Within PBEsol, FePd intermetallic [P6<sub>3</sub>/mmc, No. 194] is found to have a net magnetic moment μ of 1.58 μB/atom. When FePd (disordered fcc, Fm-3m) is measured, the saturation moment per atom is 1.5 μB (298 K, atomically disordered).

The (100) facet of lithium nickel oxide LiNiO<sub>2</sub> [C2/m, No. 12] (4.7 Å thick film) was studied in PBEsol, where its net magnetic moment μ equals 0.25 μB/atom.